{"compound": "4H-SiC", "space_group": "P63mc", "system": "Bi on C's site, 4H polytype, hexagonal (h) C site, charge +1, no free-carrier scattering, 1e20 defects/cm³, averaged over directions", "method": "HSE06 (partly with r2SCAN force constants) + T-matrix and Boltzmann transport", "remark": "the same calculation in r2SCAN missed its lab check on dopants that give free carriers; the defect's scattering is probably a little low; from a small supercell, whose images affect the defect strongly", "lattice thermal conductivity at 300 K with a boundary scattering length of 20 nm [W/mK]": 24.5, "lattice thermal conductivity at 300 K with a boundary scattering length of 100 nm [W/mK]": 50.9, "lattice thermal conductivity at 300 K with a boundary scattering length of 1000 nm [W/mK]": 78.1}
{"compound": "GaN", "system": "Mg(i), charge +2, no free-carrier scattering, 1e20 defects/cm³, averaged over directions", "method": "PBEsol (partly with r2SCAN force constants) + T-matrix and Boltzmann transport", "remark": "the same calculation in r2SCAN missed its lab check on dopants that give free carriers; the defect's scattering is probably a little low", "lattice thermal conductivity at 300 K with defect scattering from force-constant changes only (defect mass neglected) [W/mK]": 117}
{"compound": "ZnInGaO4", "space_group": "R3m", "system": "Co on In's site, ordered model, neutral, 1e20 defects/cm³, averaged over directions", "method": "HSE06 (partly with r2SCAN force constants) + T-matrix and Boltzmann transport", "remark": "the same calculation in r2SCAN missed its lab check; the real, disordered material conducts heat much less well", "lattice thermal conductivity κL at 300 K in the mass-only approximation for defect scattering [W/mK]": 24.4, "phonon thermal conductivity at 300 K with defect-induced force-constant changes but no mass difference [W/mK]": 24.2}
{"compound": "beta-Ga2O3", "space_group": "C2/m", "system": "Si(Ga), tetrahedral Ga site, charge +1, no free-carrier scattering, 1e20 defects/cm³, averaged over directions", "method": "r2SCAN + T-matrix and Boltzmann transport", "remark": "this method missed its lab check on dopants that give free carriers", "lattice thermal conductivity κL at 300 K in the mass-only approximation for defect scattering [W/mK]": 18.2}
{"compound": "wurtzite AlN", "space_group": "P63mc", "system": "Li on Al's site, charge -2, no free-carrier scattering, 1e20 defects/cm³", "method": "PBEsol (partly with r2SCAN force constants) + T-matrix and Boltzmann transport", "remark": "the same calculation in r2SCAN missed its lab check on dopants that give free carriers; the defect's scattering is probably a little low", "phonon thermal conductivity normal to the c-axis at 300 K [W/mK]": 207, "κL ∥ c at 300 K [W/mK]": 187}